DFT-PBEsol gives Sn3Ge4Si5 [P3m1] (-1.5% biaxial strain in the (0001) plane, other dimensions held) a mean distance to the nearest neighbour of 2.443 Å, a shortest distance from Si to its first shell of neighbours of 2.358 Å and a longest distance from Si to its first shell of neighbours of 2.513 Å.
DFT-PBEsol predicts that CoNiGeSi [Pmc2<sub>1</sub>, No. 26] (-3% uniaxial strain along [001], other dimensions held) has a density of states within about 0.2 eV of the Fermi level of 0.336 states/eV per atom and a uniaxial stress, positive in tension of -9.777 GPa.
PBE+D3(BJ) predicts that TiSnS4 [P-3m1] (-1.6% biaxial strain in the (0001) plane) has an energy relative to the unstrained cell of 5.863 meV/atom and a mean in-plane stress, positive in tension of -2.818 GPa.
HSEsol gives a nanosheet of ZrSSe a calculated smallest direct gap of 1.989 eV.
optB88-vdW gives Mn2Ge2Se2TeS [Pm] (remark: not the ground state) a largest spin moment on one atom of 4.539 μB.
WC gives NiAs-type TiTe [P63/mmc] (remark: doubtful) a mean Fermi velocity of 2.050 10⁵ m/s.
DFT-PBEsol gives TiSi<sub>2</sub>O<sub>6</sub> [C2, No. 5] (-1% uniaxial strain along [010]) a hole mass (harmonic mean over directions) of 2.734 m_e, an energy relative to the unstrained cell of 0.409 meV/atom and a uniaxial stress, positive in tension of -0.464 GPa.
HSE06@PBE predicts that In<sub>2</sub>GaAlN<sub>4</sub> [P3m1, No. 156] (-1% biaxial strain in the (0001) plane) has a calculated smallest direct gap of 1.477 eV.
PET-OMAD-S (machine-learned potential) predicts that Ta<sub>2</sub>Te [P4/nmm, No. 129] (remark: doubtful: it includes the strain energy of another functional's geometry) has an energy of formation of -0.23 eV per atom.
PBE+U predicts that CaNi<sub>3</sub>Mn<sub>4</sub>O<sub>12</sub> [Im-3, No. 204] has a lattice constant a of 7.323 Å.
DFT-PBEsol predicts that PbHfNAs [P3m1] (remark: doubtful: it includes the strain energy of another functional's geometry) has an energy of formation of -0.58 eV per atom.
DFT-PBE gives GeSi<sub>5</sub>C<sub>6</sub> [Cm, No. 8] a mean electron mass of 0.30 electron masses.